First-principles data

We ran transition-state theory on r2SCAN+rVV10 (no better than guessing on published processes) on the initial uptake of bis(cyclopentadienyl)cobalt with no inhibitor on pristine Cu(111) against a methylated amorphous SiO$_{2}$ model of SiOCH bearing 2.8 Si-CH$_{3}$ and 1.4 OH groups per nm² (precursor pressure of 10 Pa) (remark: this method missed its lab check on sticking probabilities; first steps on ideal surfaces, not a film's selectivity; one patch of a glass that a learned potential made; the slab may have a lower form; this approach missed its lab check on selectivity; uptake on Cu(111) may be too high) and found that its lg of the substrate-to-substrate uptake rate ratio, Cu(111) divided by SiOCH, T = 150 °C is 7.7, its lg of the substrate-to-substrate uptake rate ratio, Cu(111) divided by SiOCH, T = 250 °C is 6.0 and its lg of the substrate-to-substrate uptake rate ratio, Cu(111) divided by SiOCH, T = 350 °C is 4.8.
We ran DFT (PBEsol) on the band of the symmetric C-H stretch of CH3 bonded to Ga (2 modes per cell) at the reacting site after the step O-H* + GaMe3 → O-GaMe2* + CH4 on α-cristobalite SiO$_{2}$(101) slab bearing 4.9 single silanols (≡Si-OH) per square nanometer of surface (A$_{cell}$ = 1.6 nm²) (remark: not checked against measurements; the product may have lower forms; rough, from few k-points) and found that its absolute IR intensity A per cell (E ∥ surface, both directions summed) is 5.0 km/mol.
We ran r2SCAN-D4/SMD//B3LYP-D4 on the aqueous cleavage of the Hf-O bond of Hf(OH)3-OSi(OH)3 (a cluster model of a silicate of Hf) by acid hydrolysis with H3O⁺ (3 more waters included explicitly, 1 mol dm⁻³ etchant, proceeds by hydrolysis) (remark: this method missed its lab check; the metal has fewer neighbors than in many solids, so may react far more easily than its film; the metal may hold too few waters; ωB97M-V's barriers on metals are below measured ones; forms with a further bridge, which can be much lower, were left out) and found that its activation free energy at 25 °C (largest rise from the reactants or any earlier minimum) is 59.3 kJ/mol and its log10 of the Eyring rate constant per bond (s⁻¹) at 25 °C and 1 M etchant is 2.4.
We ran ωB97M-V//ωB97X-D3(BJ) on the gas-phase dissociative electron attachment e⁻ + In(iPr)2 → In(iPr) + iPr⁻ (remark: not checked against measurements) and found that its reaction threshold energy from thermochemistry at 0 K is 1.06 eV.
When the Si–O bond-breaking step in the wet etching of SiO$_{2}$ (modeled by the Si(OSiH$_{3}$)(OH)$_{2}$-OSiH$_{3}$ cluster) by aqueous HF with HCl (reactants plus 3 explicit H2O, preformed etchant complex conc. 1 M, associative mechanism) is calculated with r2SCAN-D4/SMD//B3LYP-D4 (remark: this method missed its lab check; in ωB97M-V/SMD it lies below a neighboring minimum, so is no barrier from that side), the relative Gibbs energy of TS2 (hydrogen transfer, 25 °C, separated reactants as zero) is 36.8 kJ/mol and the ΔG(TS3, H transfer) vs. separated reactants at 25 °C is 36.2 kJ/mol.
We ran ωB97M-V//r2SCAN+rVV10 on an inhibitor layer of aniline (bound by aniline → aniline*) on amorphous Al$_{2}$O$_{3}$ with a surface F density of 7.2 nm⁻² (slab cell with a surface area of 1.11 nm²) (remark: r2SCAN+rVV10 missed its lab check on layers' densities and losses; one more molecule would fit; one patch of a glass that a learned potential made; the slab has a lower form) and found that its stepwise reaction energy per added molecule for a coverage increase from 0 to 0.9 molecules/nm² is -2.11 eV and its stepwise reaction energy per added molecule for a coverage increase from 0.9 to 1.8 molecules/nm² is -1.25 eV.
We ran RPBE//rev-vdW-DF2 on the reaction Mo(N(CH3)2)4(g) + 16/3 O3(g) → Mo(s) + 8 CO2(g) + 12 H2(g) + 2 N2(g) (remark: this method missed its lab check, putting depositions too far uphill) and found that its electronic energy of reaction is -37.23 eV, its reaction Gibbs energy at 200 °C with all gaseous species at partial pressures of 1 bar is -48.76 eV, its reaction Gibbs energy at 300 °C with all gaseous species at partial pressures of 1 bar is -50.71 eV and its reaction Gibbs energy at 400 °C with all gaseous species at partial pressures of 1 bar is -52.68 eV.
When diffusion of the Si vacancy along the coincidence interface of Si-terminated CoSi2(111) with Ru(0001) (7:13 surface cells in registry, relative rotation 5.2°, ruthenium strained by 2% and 2%) is calculated with DFT (PBEsol) (remark: the same calculation in r2SCAN missed its lab check; an idealized interface), the segregation energy relative to the same defect in bulk CoSi$_{2}$ (negative = favourable) is -0.60 eV.
When Cu$_{4}$Al (P2$_{1}$3) is calculated with rev-vdW-DF2, the closest Al-Cu contact is 2.372 angstrom and the nearest-neighbor Cu-Cu distance is 2.526 angstrom.
We ran DFT (PBEsol) on La- and F-doped o-HfO$_{2}$ (Pca2₁), La on 3.12% of cation sites and F on 1.56% of anion sites (no applied stress, one SQS realization with cell contents Hf$_{31}$LaO$_{63}$F) (remark: not checked against measurements) and found that its arithmetic mean of the Voigt and Reuss bulk moduli is 215 GPa and its modulus of rigidity (Hill average) is 109 GPa.
We ran ωB97M-V/SMD//B3LYP-D4 with no outer waters on [Ru(CH$_{3}$N$_{5}$)$_{2}$(OH)$_{2}$(H$_{2}$O)$_{2}$]⁺ in aqueous solution (octahedral, doublet, ligand bound by 2 ring N, protonated at ring N ×2; ligand, in any protonation state: 5-aminotetrazolate) and found that its WBI(Ru–N_ring) is 0.38, its Wiberg bond order of the Ru–hydroxide bond is 0.65 and its Wiberg index of the ruthenium–water bond is 0.26.
We ran DFT-LDA on wurtzite GaN with Sb on 33.3% of the cation sites (stress-free, one quasi-random Ga32Sb16N48 cell) (remark: not checked against measurements) and found that its clamped static relative permittivity perpendicular to the c axis is 19.30 and its static k value along c at fixed strain is 27.74.
We ran PBEsol ΔSCF on r2SCAN+rVV10 geometries on a surface Hf atom (bonded to 6 O, and to N of the adsorbate; 1.8 Å below the adsorbate-free surface's top heavy atom) beside intact adsorbed trisilylamine on hydroxyl-covered monoclinic HfO$_{2}$($\bar{1}$11) with OH densities of 2.3 nm⁻² (terminal) and 2.3 nm⁻² (bridging) (θ = 0.76 nm⁻²) (remark: its lab check passed, but had no case like this; its calibration, in a metal, may not carry over; less sure for a transition metal in a compound) and found that its Hf 4f7/2 binding energy (referenced to the vacuum level of the adsorbate-free surface, calibrated to one measured line) is 20.98 eV.
When the gas-phase dissociative ionization e⁻ + Se(SiMe3)Cl → SeCl⁺ + SiMe3 + 2 e⁻ is calculated with PBE0-D3(BJ)//ωB97X-D3(BJ) (remark: not checked against measurements), the reaction threshold energy from thermochemistry at 0 K is 12.58 eV.
When Zn on Si's site next to Zn on Si's site in diamond cubic Si (Fd-3m) (charge -1, spin 1/2, about C2h symmetry, nucleus: Zn with 3 Si at 2.33 to 2.38 Å and 1 Zn at 2.87 Å, part of the defect, 2.38 Å from the atom with the most spin, mean of 2 alike) is calculated with HSE06 hybrid DFT (remark: probably depends on the cell's size), the zinc-67 nuclear quadrupole coupling constant (NQCC) is 59.6 MHz, the EFG asymmetry parameter η is 0.41, the spin density integrated over the atom's Voronoi cell is 0.058 electrons, the integrated s spin density inside the atomic PAW sphere is -0.002 electrons, the integrated p spin density inside the atomic PAW sphere is 0.033 electrons and the atomic d spin population ρ$_{d}$ (PAW sphere) is 0.006 electrons.
We ran r2SCAN-D4//ωB97X-D3(BJ) on the gas-phase dissociative ionization e⁻ + TiEt → Ti + C2H5⁺ + 2 e⁻ (remark: not checked against measurements; a ground state's spin is unsure) and found that its reaction threshold energy from thermochemistry at 0 K is 10.80 eV.
When CFC(O)O* on Rh(211) is calculated with RPBE//rev-vdW-DF2 (remark: the same calculation in rev-vdW-DF2 missed its lab check), the energy of formation from H$_{2}$O(g), CH$_{4}$(g), HF(g) and H$_{2}$(g) is 4.82 eV.
We ran ωB97M-V with measured sublimation enthalpies and rev-vdW-DF2's formation energy of the solid on the reaction 6 Al(CH3)3(g) + 1/2 [ScI3]2(g) → Al3Sc(s) + 3 AlI(g) + 18 CH3(g) (remark: this method missed its lab check) and found that its ΔH_298K for the reaction is 35.96 eV.
We ran DFT-LDA on Er-doped polar orthorhombic HfO$_{2}$ (Pca2₁) with Er on 12.5% of cation sites and charge-compensating vacancies on 3.12% of O sites (stress-free, one Hf$_{28}$Er$_{4}$O$_{62}$ SQS, homogeneous ferroelectric reversal along the tetragonal-mediated path) (remark: not checked against measurements) and found that its barrier height for polarization switching is 32.2 meV per formula unit, its energy of the switched state relative to the initial state, with the dopant sites unchanged is 30.5 meV per formula unit and its switched charge density along c divided by two (P$_{s}$) is 39.3 μC cm⁻².
We ran r2SCAN meta-GGA on an O atom (bonded to 1 In and 3 Zn; 3.64 Å from the defect) at interstitial H (charge -1; as a hydroxyl; nearest metals Ga at 2.4 Å, Zn at 2.6 Å, In at 2.8 Å, Zn at 3.3 Å and Zn at 3.4 Å) in amorphous InGaZnO4 of low density (4.75 g/cm³) (remark: not checked against measurements; a learned potential made the glass; metals trap two of the electrons, and in HSE06 such forms are almost never as stable as charge +1; includes a lasting rearrangement of the glass; without the cell's charged background, about 0.2 eV higher per unit of positive charge; with the core hole its sign may differ) and found that its initial-state contribution to the O 1s binding energy shift from the average over O atoms in the defect-free film is 0.57 eV and its O 1s binding energy shift in the initial-state approximation, relative to the same atom without the defect is -0.19 eV.
We ran PBEsol ΔSCF on r2SCAN+rVV10 geometries on an O atom (bonded to C, and to W of the surface; accepting an H bond from O) of intact adsorbed hexafluoroacetylacetone (enol) on bare W(110) slab (θ = 0.88 nm⁻²) (remark: its lab check passed, but had no case like this) and found that its Fermi-referenced O 1s XPS binding energy calibrated to a single measured peak is 531.34 eV.
When B in place of one Zr atom 4.6 Å below the Si-terminated ZrSi2(021) surface (axes c < a < b, B relaxes off the site) is calculated with r2SCAN+rVV10 on rescaled rev-vdW-DF2 geometries (remark: the same calculation in rev-vdW-DF2 missed its lab check on pure metals; a host atom moved far off its site; metastable, as the impurity lies lower away from the site), the substitution energy of B for Zr (B referenced to gas-phase BH$_{3}$ minus 3/2 H$_{2}$, Zr to solid Zr) is 4.84 eV.
When the reaction C2H5* → CH3* + CH2* on Al/Ir-terminated IrAl(110) is calculated with r2SCAN+rVV10//rev-vdW-DF2 (remark: the same calculation in rev-vdW-DF2 missed its lab check), the E$_{TS}$ − E$_{IS}$, with the adsorbed reactant as initial state is 1.51 eV.
When a Ga atom (bonded to 4 O at 1.83 to 1.88 Å) in amorphous 4:1:1 indium-gallium-zinc oxide (melt-quench model no. 1, without defects) is calculated with r2SCAN meta-GGA (remark: such values missed their lab check; a learned potential made the glass), the nuclear quadrupole coupling constant C_Q of ⁷¹Ga is -12.9 MHz and the EFG asymmetry parameter η is 0.26.
When [Fe(H$_{2}$O)$_{6}$]³⁺ + C$_{2}$H$_{3}$N$_{3}$ ⇌ [Fe(C$_{2}$H$_{3}$N$_{3}$)(H$_{2}$O)$_{5}$]³⁺ + H$_{2}$O in water (ligand, in any protonation state: 1,2,4-triazole) is calculated with ωB97M-V/C-PCM//B3LYP-D4 with no outer waters (remark: the same calculation in ωB97M-V/SMD missed its lab check), the log stability constant (log₁₀ K) at 25 °C is 5.5.
We ran transition-state theory with Eckart tunneling on ωB97M-V//ωB97X-D3(BJ) on the gas-phase reaction Si(OCH3)3(CH2CH2CH3) + Si(OH)2(OSiH3)2 → Si(OCH3)2(CH2CH2CH3)(OSi(OH)(OSiH3)2) + CH3OH (second reactant: a molecular model of a geminal silanol; surface modeled: silica) (remark: not checked against measurements) and found that its log10 of the reaction efficiency k/k$_{coll}$ at 100 °C in the high-pressure limit is -17.2, its log10 of the reaction efficiency k/k$_{coll}$ at 200 °C in the high-pressure limit is -15.5, its log10 of the reaction efficiency k/k$_{coll}$ at 300 °C in the high-pressure limit is -14.3 and its log10 of the reaction efficiency k/k$_{coll}$ at 400 °C in the high-pressure limit is -13.4.
When atomic I adsorbed on Si-terminated C54-TiSi2(111) precovered with 17.6 Ti per nm² (lateral cell area: 1.36 nm²) is calculated with rev-vdW-DF2 (remark: the program warned about an electronic state), the minimum adsorbate–surface I–Ti distance is 2.87 angstrom.
We ran r2SCAN meta-GGA on crystalline germanium (Fd-3m) with 3.4×10²⁰ cm⁻³ of thallium impurities occupying 0.781% of the lattice sites (non-SOC calculation, ordered array of neutral impurities, host at its undoped r2SCAN lattice constants, conduction band edge defined at L) (remark: the same calculation in HSE06 missed its lab check; the band edge that is followed isn't the host's outermost in this method) and found that its theoretical E$_{g}$(doped) − E$_{g}$(undoped), taken between host-like band edges is -0.079 eV.
We ran HSE06 on r2SCAN geometries (VASP) on C substituting for Ga at the (110) antiphase boundary in gallium phosphide (F$\bar{4}$3m) (after a lateral shift from the ideal structure, charge state +1) (remark: not checked against measurements; the reference site may not be converged) and found that its segregation energy at the site closest to the fault plane (negative = bound) is -0.839 eV.
We ran LAK on r2SCAN geometries on an H atom (neighbours Zn at 1.81 Å (which has 4 O), In at 1.89 Å (4 O); nearest O at 2.38 and 2.52 Å) at interstitial H (charge -1; as H on metal; nearest metals Zn at 1.8 Å, In at 1.9 Å, Ga at 2.9 Å, Zn at 3.1 Å and In at 3.1 Å) in amorphous 3:2:1 indium-gallium-zinc oxide (remark: such values missed their lab check, which had only other elements; a learned potential made the glass; usually not the lowest form at this charge) and found that its electric quadrupole coupling constant C_Q of the ²H nucleus is 0.064 MHz and its EFG asymmetry parameter η is 0.03.
We ran PBEsol + Landauer transport on the Si-terminated fluorite CoSi2(111) / about 10 Å of melt-quenched TaN / Si-terminated fluorite CoSi2(111) junction (the lowest in energy of 3 small samples, listed from the bottom up, close-packed rows parallel, the two leads aligned) (remark: the same calculation in r2SCAN missed its lab check on sharp joins of pure metals; a learned potential made the glass) and found that its area-specific resistance is 4.31 fΩ m², its mean electron reflection probability is 78.2 % and its specific Landauer conductance (per unit area) is 0.1814 ×10¹⁵ S/m².
When the Σ83 (119)[1-10] symmetric tilt grain boundary in fluorite CoSi2 is calculated with r2SCAN meta-GGA (remark: not checked against measurements; may include another fault beside the boundary; a lower structure may exist; may not be converged), the work of separation is 3.82 J m-2.